First-principles data

cubic TiIr3 (110) deposited on rhombohedral GeSb2Te4 (0001)
functional: r2SCAN+rVV10
remark: this method failed a lab check: work of separation
interfacial work of separation: 2.27 J m-2